Simulation summary

When a carbon interstitial (Cᵢ) in beta-Si₃N₄ (charge -1, spin 1/2, about Cs symmetry, nucleus: Si with 4 N at 1.73 to 1.74 Å, 4.8 Å from the atom with the most spin, mean of 2 alike) is calculated with HSE, the spin-up minus spin-down electron count in the atom's Voronoi cell is 0.001 electrons.
We ran r2SCAN on HSE06 geometries on the carbon–germanium complex (Cᵢ–Ge(Si)) in Si (charge +1, spin 1/2, about Cs symmetry, nucleus: Si with 1 C at 1.85 Å and 3 Si at 2.34 to 2.45 Å, 1.85 Å from the atom with the most spin) (remark: sensitive to the k-mesh) and found that its spin-up minus spin-down electron count in the atom's Voronoi cell is 0.008 electrons.
We ran r2SCAN on HSE06 geometries on Ti on Hf's site next to a vacancy of O in monoclinic HfO2 (space group P21/c) (charge -2, spin 1, on the O site with 4 Hf at a mean 2.20 Å, about C1 symmetry, nucleus: Hf with 7 O at 2.08 to 2.27 Å, 3.39 Å from the atom with the most spin) and found that its spin-up minus spin-down electron count in the atom's Voronoi cell is 0.010 electrons.
When a vacancy of Sn in rutile SnO2 (space group P42/mnm) (charge -3, spin 1/2, about C1 symmetry, nucleus: Sn with 6 O at 2.06 to 2.07 Å, 3.56 Å from the atom with the most spin) is calculated with HSE, the spin-up minus spin-down electron count in the atom's Voronoi cell is -0.001 electrons, the s-projected spin magnetization within the atom's PAW sphere is -0.001 electrons and the spin-up minus spin-down p occupation in the atom's PAW sphere is -0.001 electrons.
We ran PBEsol on HSE06 geometries on an yttrium-on-aluminum substitution (Y(Al)) in α-Al₂O₃ (space group R3̄c) (charge +1, spin 1/2, about C1 symmetry, nucleus: Y with 8 O at 2.06 to 3.07 Å, part of the defect, 4.19 Å from the atom with the most spin) and found that its spin-up minus spin-down electron count in the atom's Voronoi cell is 0.009 electrons.
We ran DD-PBE0 on HSE06 geometries on a nitrogen-on-oxygen substitution (N(O)) in hafnon (HfSiO₄) (charge +3, spin 1, about C1 symmetry, nucleus: Hf with 8 O at 2.00 to 2.68 Å, 3.66 Å from the atom with the most spin) (remark: this charge is never the stable one; a lower, rearranged state exists) and found that its spin-up minus spin-down electron count in the atom's Voronoi cell is 0.006 electrons.
We ran HSE on the fluorine–boron complex (Fᵢ–B(C)) in 4H-SiC (4H polytype, charge +1, spin 1/2, on the quasi-cubic site of C, about Cs symmetry, nucleus: F with 1 B at 1.43 Å and 1 Si at 1.68 Å, part of the defect, 1.43 Å from the atom with the most spin) and found that its spin-up minus spin-down electron count in the atom's Voronoi cell is 0.049 electrons, its s-projected spin magnetization within the atom's PAW sphere is 0.002 electrons and its spin-up minus spin-down p occupation in the atom's PAW sphere is 0.030 electrons.
When the vacancy–germanium complex (V(O)–Ge(Si)) in α-quartz SiO₂ (charge -1, spin 1/2, about C1 symmetry, nucleus: Si with 3 O at 1.64 to 1.66 Å and 1 Ge at 2.62 Å, 2.62 Å from the atom with the most spin) is calculated with PBEsol on HSE06 geometries (remark: a lower, rearranged state exists), the spin-up minus spin-down electron count in the atom's Voronoi cell is 0.325 electrons.